Simulation summary

| Compound | Space group | Theory | Result | measured |
|---|---|---|---|---|
| Nd2ZnSb4 | P-4m2 | r2SCAN+rVV10 | shear modulus 32 GPa; Young's modulus 83 GPa | - |
| Cs₂CaH₄ | I4/mmm, no. 139 | r²SCAN | density 3.15 g/cm³; energy above competing phases -5 meV/atom; cohesive energy 2.28 eV/atom | - |
| Sr₄Zr₃O₁₀ | Pbca, no. 61 | the study of doping limits (r2SCAN, against HSE06's band edges) | p-type doping limit above the valence-band top 1.14 eV | - |
| wurtzite CoO | P63mc | r2SCAN+U | energy of formation -1.2 eV/atom | CoO (Fm-3m): formation enthalpy = -237.7 kJ/mol (298 K) |